## calcium- and niobium-codoped wurtzite GaN, with 33.3% and 16.7% of cation sites occupied, respectively, fully relaxed Ga₂₄Ca₁₆Nb₈N₄₈ supercell, one special quasi-random structure
PBEsol results
remark: not checked against measurements
stiffened longitudinal acoustic velocity along c: 4.87 km s⁻¹

## zinc- and silicon-codoped wurtzite AlN, with 8.33% and 8.33% of cation sites occupied, respectively, (0001) film, in-plane biaxial strain +2%, a single quasi-random Al₄₀Zn₄Si₄N₄₈ configuration
r2SCAN results
remark: not checked against measurements
stiffened longitudinal acoustic velocity along c: 10.22 km s⁻¹